First-principles data

Crystal; System; Functional; Remark; Average static electronic dipole polarizability [Å³]
gaseous RhCp(PF3); name: (cyclopentadienyl)(trifluorophosphine)rhodium; ωB97M-V without VV10//ωB97X-D3(BJ); "not checked against measurements; a ground state's spin is unsure"; 16.8
gaseous Nb(NMe2)4; name: tetrakis(dimethylamido)niobium; ωB97M-V without VV10//ωB97X-D3(BJ); not checked against measurements; 28.2
gaseous SbF4; name: antimony tetrafluoride; ωB97M-V without VV10//ωB97X-D3(BJ); not checked against measurements; 5.98
gaseous AlEtCl2; name: dichloro(ethyl)aluminium; ωB97M-V without VV10//ωB97X-D3(BJ); not checked against measurements; 11.4
gaseous As(OMe); name: methoxoarsenic; ωB97M-V without VV10//ωB97X-D3(BJ); not checked against measurements; 7.48
gaseous InCl3(NH3); name: amminetrichloroindium; ωB97M-V without VV10//ωB97X-D3(BJ); not checked against measurements; 13.2
gaseous Pd(hfac); name: (hexafluoroacetylacetonato)palladium; ωB97M-V without VV10//ωB97X-D3(BJ); not checked against measurements; 14.9
gaseous InCl(NEtMe); name: chloro(ethylmethylamido)indium; ωB97M-V without VV10//ωB97X-D3(BJ); not checked against measurements; 16.2
gaseous PH; name: phosphorus monohydride; ωB97M-V without VV10//ωB97X-D3(BJ); not checked against measurements; 4.28
gaseous La(iPrCp); name: (isopropylcyclopentadienyl)lanthanum; ωB97M-V without VV10//ωB97X-D3(BJ); "not checked against measurements; a ground state's spin is unsure; spin-contaminated"; 42.5
gaseous Sn(SiH3)3; name: tris(silyl)tin; ωB97M-V without VV10//ωB97X-D3(BJ); not checked against measurements; 21.6
gaseous SbH2; name: antimony dihydride; ωB97M-V without VV10//ωB97X-D3(BJ); not checked against measurements; 6.85
gaseous BCl2(OMe); name: dichloro(methoxy)borane; ωB97M-V without VV10//ωB97X-D3(BJ); not checked against measurements; 8.73
gaseous Mo(NtBu)Me2; name: (tert-butylimido)dimethylmolybdenum; ωB97M-V without VV10//ωB97X-D3(BJ); not checked against measurements; 20.2
gaseous GeHMeCl2; name: dichloro(methyl)germane; ωB97M-V without VV10//ωB97X-D3(BJ); not checked against measurements; 10.6
gaseous MoCpF2; name: (cyclopentadienyl)difluoromolybdenum; ωB97M-V without VV10//ωB97X-D3(BJ); "not checked against measurements; a ground state's spin is unsure"; 12.8
gaseous RuCl4; name: ruthenium tetrachloride; ωB97M-V without VV10//ωB97X-D3(BJ); "not checked against measurements; a ground state's spin is unsure"; 15.6
gaseous GaMeF2; name: difluoro(methyl)gallium; ωB97M-V without VV10//ωB97X-D3(BJ); not checked against measurements; 5.73
gaseous HfF(NH3); name: amminefluorohafnium; ωB97M-V without VV10//ωB97X-D3(BJ); not checked against measurements; 16.7
gaseous AsH(SiH3); name: hydrido(silyl)arsenic; ωB97M-V without VV10//ωB97X-D3(BJ); not checked against measurements; 9.53
gaseous GeCl3(NCO); name: trichloro(isocyanato)germane; ωB97M-V without VV10//ωB97X-D3(BJ); not checked against measurements; 13.3
gaseous Si(OEt); name: ethoxosilicon; ωB97M-V without VV10//ωB97X-D3(BJ); not checked against measurements; 10.3
gaseous PMe2(OtBu); name: (tert-butoxy)dimethylphosphine; ωB97M-V without VV10//ωB97X-D3(BJ); not checked against measurements; 16.1
gaseous AlCpCl2; name: dichloro(cyclopentadienyl)aluminium; ωB97M-V without VV10//ωB97X-D3(BJ); not checked against measurements; 14.7
gaseous GeHI2; name: diiodogermyl radical; ωB97M-V without VV10//ωB97X-D3(BJ); not checked against measurements; 16.1
gaseous HfCl3(NEt2); name: trichloro(diethylamido)hafnium; ωB97M-V without VV10//ωB97X-D3(BJ); not checked against measurements; 20.7
gaseous HfI(NMe2); name: (dimethylamido)iodohafnium; ωB97M-V without VV10//ωB97X-D3(BJ); not checked against measurements; 20.4
gaseous BMe3(AsH3); name: (arsine)trimethylboron; ωB97M-V without VV10//ωB97X-D3(BJ); not checked against measurements; 13.3
gaseous SeO2; name: selenium dioxide; ωB97M-V without VV10//ωB97X-D3(BJ); not checked against measurements; 4.69
gaseous SiH2(NsBu2); name: (di-sec-butylamido)dihydridosilicon; ωB97M-V without VV10//ωB97X-D3(BJ); not checked against measurements; 21.0
gaseous HfF(OH)2; name: fluorodihydroxohafnium; ωB97M-V without VV10//ωB97X-D3(BJ); not checked against measurements; 8.60
gaseous InCl2(OEt); name: dichloro(ethoxo)indium; ωB97M-V without VV10//ωB97X-D3(BJ); not checked against measurements; 13.6